| crystal | case | method | remark | A_iso(⁶⁹Ga) [MHz] | dipolar hyperfine coupling T(⁶⁹Ga) (A∥ = A_iso + 2T) [MHz] |
|---|---|---|---|---|---|
| β-Ga2O3 | Be_{Ga}–Sn_{Ga}, charge +1, spin 1/2, on the Ga site with 4 O at a mean 1.84 Å and the Ga site with 6 O at a mean 2.00 Å, about Cs symmetry, nucleus: Ga with 4 O at 1.83 to 1.88 Å, 4.39 Å from the atom with the most spin | DD-PBE0 on HSE06 geometries | the isotropic part lacks core polarization | -2.44 | 0.20 |
| ZB GaAs | Sn_{Ga}–Vac_{Ga}, charge -1, spin 1/2, about C1 symmetry, nucleus: Ga with 4 As at 2.45 to 2.48 Å, 2.45 Å from the atom with the most spin | hybrid DFT (HSE06) | probably depends on the cell's size; sensitive to the k-mesh; the isotropic part lacks core polarization | -43.6 | 3.34 |